CuScF4 (R-3m)
functional: DFT-PBE
calculated lowest direct band-gap energy E_dir: 0.883 eV

monoclinic GaAlN₂ (Cm, monoclinic), +2% biaxial strain in the (001) plane
functional: HSE06@PBE
calculated lowest direct band-gap energy E_dir: 3.789 eV

tetragonal NaAuRe₂O₈ (I4̄, tetragonal)
functional: HSE06@PBE
calculated lowest direct band-gap energy E_dir: 2.657 eV

rhombohedral GeSi₇ (R3m, rhombohedral), -2% biaxial strain in the (0001) plane
functional: DFT (LDA)
calculated lowest direct band-gap energy E_dir: 1.563 eV